{"formula": "aqueous Ga(OH)2(H2O)-NHGa(OH)2(H2O) + Cl⁻ reaction (Ga–N cleavage, GaN cluster model)", "case": "extra explicit waters: 3, etchant: 1 M, path: new group binds to the metal first", "xc": "LC-ωPBE-D3(BJ)/SMD//B3LYP-D4", "remark": "this method missed its lab check; the change with temperature is unreliable; the metal has fewer neighbors than in many solids, so may react far more easily than its film; the metal may hold too few waters; ωB97M-V's barriers on metals are below measured ones; forms with a further bridge, which can be much lower, were left out", "log10 of the Eyring rate per bond in s⁻¹ (80 °C, 1 mol/L of etchant)": 4.1}
{"formula": "the aqueous cleavage of the Si-N bond of SiH-NH at a corner of the cage Si4(NH)6, whose other corners bear H (a cluster model of silicon nitride) by HF", "case": "3 further explicit waters, etchant at 1 mol/L, associative path", "xc": "LC-ωPBE-D3(BJ)/SMD//B3LYP-D4", "remark": "this method missed its lab check; the change with temperature is unreliable; ωB97M-V's Si-N barriers are far below those from measured etch rates", "log10 of the Eyring rate per bond in s⁻¹ (80 °C, 1 mol/L of etchant)": 8.9}